Simulation summary

NbS (space group P-6m2)
functional: r2SCAN
shear modulus: 106 GPa
Young's modulus of elasticity: 269 GPa

Li2Ni2Mo3O12 (space group P-1)
functional: r²SCAN+U
shear modulus: 26 GPa
Young's modulus of elasticity: 70 GPa

ZrSc4N5 (space group I4/mmm)
functional: PBEsol
shear modulus: 173 GPa
Young's modulus of elasticity: 414 GPa

SnSeS (space group Pnma)
functional: r²SCAN+rVV10
shear modulus: 25 GPa
Young's modulus of elasticity: 64 GPa

Y8WMo7O24 (space group P1)
functional: r²SCAN+U
shear modulus: 69 GPa
Young's modulus of elasticity: 185 GPa

NbSc4C4Br (space group R-3m)
functional: r2SCAN
shear modulus: 96 GPa
Young's modulus of elasticity: 235 GPa

Sr3LaAlNb4SiO14 (space group P21)
functional: r2SCAN
shear modulus: 49 GPa
Young's modulus of elasticity: 130 GPa

Cu2LiSi (space group Fm-3m)
functional: r2SCAN
shear modulus: 63.1 GPa
Young's modulus of elasticity: 161 GPa

Ta3Zn2O5N3 (space group Cmc2_1)
functional: PBEsol
shear modulus: 70 GPa
Young's modulus of elasticity: 181 GPa

OsSc2 (space group I4/mcm)
functional: r2SCAN
shear modulus: 37 GPa
Young's modulus of elasticity: 100 GPa

BeY3BS7 (space group P6_3)
functional: r2SCAN
shear modulus: 37 GPa
Young's modulus of elasticity: 93 GPa

CuKCO3 (space group C2/m)
functional: r2SCAN
shear modulus: 12 GPa
Young's modulus of elasticity: 32 GPa